reaction AlH3(N(CH3)3)* → AlH2(N(CH3)3)* + H* on Mo(110) precovered with 3.6 N(CH3)2 per nm², in-plane cell area 1.12 nm²; harmonic transition-state theory on rev-vdW-DF2 (remark: this method missed its lab check on clean surfaces' barriers; the layer rearranges into a higher form than its reference, and a lower one may exist; it may split as it lands; may be too fast, as any rise to the separated fragments isn't counted); log₁₀ of the forward rate constant kf (s⁻¹) at 200 °C: 12.9; log₁₀ of the forward rate constant kf (s⁻¹) at 300 °C: 13.0; log₁₀ of the forward rate constant kf (s⁻¹) at 400 °C: 13.0
amorphous indium gallium zinc oxide with an atomic ratio of In:Ga:Zn = 5:1:6, O atom (bonded to 1 In and 3 Zn; 3.56 Å from the defect) (the higher in coupling of 2 such) at interstitial H (charge -1; as a hydroxyl; nearest metals Zn at 2.3 Å, Zn at 2.6 Å, In at 2.7 Å, In at 2.9 Å and In at 2.9 Å); LAK on r2SCAN geometries (remark: such values missed their lab check; a learned potential made the glass; it may ionize in a larger cell; metals trap two of the electrons, and in HSE06 such forms are almost never as stable as charge +1; includes a lasting rearrangement of the glass); oxygen-17 quadrupolar coupling C_Q: -1.43 MHz
H_i near the HfO₂/InAs(001) interface with In termination, 1.8 Å into the InAs from interface 1, the upper cation-terminated (001) face of InAs against HfO2, bonded to 1 O at charge +1, bonded to 1 In at charge -1; DFT-HSE06 (remark: one site in one model; one charge is only metastable; its depth differs with its charge; this method missed its lab check; includes rebonding); mass-weighted displacement ΔQ between charge states +1 and -1: 11.0 amu^½ Å
amorphous In-Ga-Zn oxide (In:Ga:Zn = 2:3:1), Ga atom (bonded to 4 O at 1.82 to 1.85 Å), defect-free, quenched sample 4; HSE06 on r2SCAN geometries (remark: such values missed their lab check; a learned potential made the glass); ⁷¹Ga quadrupolar coupling constant C_Q: -5.7 MHz
diffusion of the pair of substitutional Ti and a vacancy on Si sites along the Σ11 (113)[1-10] symmetric tilt grain boundary in fluorite NiSi2; RPBE (remark: not checked against measurements); Em along [1-10]: 1.81 eV; Em along [33-2]: 2.72 eV; lowest-direction migration energy relative to bulk: 0.59 eV; migration barrier in the easiest direction minus the bulk's, plus the segregation energy: -0.96 eV
cleavage of the Si–N bond by aqueous OH⁻ in the SiF₃-N(CH₃)₂ cluster model of SiCN, associative pathway, 3 additional explicit waters, etchant concentration 1 mol/L; LC-ωPBE-D3(BJ)/SMD//B3LYP-D4 (remark: this method missed its lab check; no saddle was found, so a constrained structure stands in for it); relative Gibbs energy of TS4 (Si-N bond breaking, 25 °C, separated reactants set to zero): -51.4 kJ mol⁻¹
the intermediate in the aqueous cleavage of the Si-O bond of Si(OSiH3)(OH)2-OH (a cluster model of SiO2) by water (helped by H3PO4), 3 further explicit waters, etchant at 1 mol/L, associative path; at this point: adduct; ωB97M-V/SMD//B3LYP-D4; WBI(Si–O_leaving): 0.40; charge of the central Si in Knizia's intrinsic atomic orbital scheme: 1.90 e; leaving-oxygen IAO charge: -0.69 e
extra Co atom in amorphous phosphosilicate with eight Si per P, EF = (E_VBM + E_CBM)/2; r2SCAN+rVV10 on r2SCAN geometries (remark: not checked against measurements; the glass is a bond-switching model); most stable charge state: 1 e
Ru(CO)₂/RuAl(110) with mixed Al/Ru termination; rev-vdW-DF2; r(C–O) within the adsorbate: 1.25 Å; r(Ru–O) within the adsorbate: 2.14 Å
reaction Ti(N(CH3)2)3(Cp)* → Ti(N(CH3)2)2(Cp)* + N(CH3)2* on Si-terminated C54-TiSi2(111) precovered with 8.8 Cl per nm², in-plane cell area 1.82 nm²; r2SCAN+rVV10//rev-vdW-DF2 (remark: the same calculation in rev-vdW-DF2 missed its lab check on clean surfaces' barriers; the surface itself rearranges; the layer rearranges into a lower form than its reference; an adsorbed state may be short-lived; counts from the reactant's rearranged layer; the top may be too high, as its layer is in a higher form than the reactant's; may include a further rebuilding of the surface); forward activation barrier from the adsorbed reactant: 0.85 eV
amorphous indium gallium zinc oxide with an atomic ratio of In:Ga:Zn = 2:1:3, O atom (bonded to 2 Ga and 2 Zn; 2.49 Å from the defect) at an O vacancy holding one H (charge +1; as H on metal; the missing O was bonded to 1 In, 1 Ga and 2 Zn; nearest metals Zn at 1.8 Å, Zn at 1.9 Å, In at 2.2 Å, Ga at 2.3 Å and Zn at 3.4 Å); DFT-r2SCAN (remark: such values missed their lab check; a learned potential made the glass); oxygen-17 quadrupolar coupling C_Q: 3.87 MHz; asymmetry parameter of the nuclear quadrupole interaction: 0.81
In-Zn-O in the amorphous phase (In:Zn at. ratio 2:1), metal atom (of those within 4 Å) whose 1s level changes most at an O vacancy (charge +2); r2SCAN ΔSCF (remark: not checked against measurements; a learned potential made the glass; without the cell's charged background, about 0.2 eV higher per unit of positive charge; some sites include a lasting rearrangement of the glass); Zn 2p binding energy minus its mean value in the defect-free film (averaged over 11 Zn sites): 0.31 eV; Zn 2p BE shift vs. the defect-free film's Zn mean (lowest of 11 Zn sites): -0.20 eV; maximum ΔEB(Zn 2p) over 11 Zn-occupied sites, referenced to the mean for Zn in the defect-free film: 0.72 eV; Zn 2p BE shift vs. the defect-free film's Zn mean (average of the 5 sites with 3 O as bonded neighbors): 0.59 eV; Zn 2p BE shift vs. the defect-free film's Zn mean (average of the 5 sites with 4 O as bonded neighbors): 0.12 eV
polar Pca2₁ phase of ZrO₂ with 6.25 cat.% Ga and compensating vacancies on 1.56% of O sites, (001) film with εxx = εyy = +2% in the film plane, one Zr₃₀Ga₂O₆₃ SQS supercell, homogeneous reversal via space group Pbcm, O atoms traversing the cation planes; DFT-PBEsol (remark: not checked against measurements); transition-state energy for polarization switching, relative to the initial polar state: 147.5 meV per formula unit; relative energy of the reversed state (initial state = 0, dopants not redistributed): 7.3 meV per formula unit; switched charge density along c divided by two (Ps): 73.6 μC/cm²
cubic Y2O3 [Ia-3], Hf on Y's site next to interstitial O, charge -1, C1 symmetry, local vibrational mode: the highest of 3, mainly a stretch of Hf-O; DFT-r2SCAN (remark: its lab check passed, but had no case like this); Δω_harm (¹⁶O → ¹⁸O at the defect O): -12.2 cm-1
HfZrO4 [Pc], Fe on Hf's site, net spin 5 μB at charge -1 and 4 μB at charge -2; DFT-r2SCAN (remark: the host also self-traps holes; such energies were too low in their lab check); Eem for hole capture at q = -2 (vertical, if radiative): 2.11 eV; optical ionization energy (vertical) for hole detrapping from charge -1: 3.76 eV
the aqueous cleavage of the Si-Si bond of SiHF-Si on an edge of a ten-atom cage cut from silicon and capped with H, as on a (100) face (a cluster model of silicon) by water (helped by H3PO4), 3 further explicit waters, etchant at 1 mol/L, associative path; ωB97M-V/C-PCM//B3LYP-D4 (remark: this method missed its lab check); relative free energy of the product complex (PC) at 25 °C, with the sum of the isolated reactants set to zero: -50.9 kJ mol⁻¹